compound  symmetry  theory  formation energy [eV per atom]
Cs2PdI6  I4/mmm, No. 139  DFT-r2SCAN  -1.09
Ni<sub>4</sub>Mn<sub>3</sub>Al  #229  DFT-PBEsol  -0.13
Pd4GeSi  P-6m2  DFT-PBE  -0.44
KBiHf<sub>2</sub>O<sub>6</sub>  #38  DFT-PBE  -2.68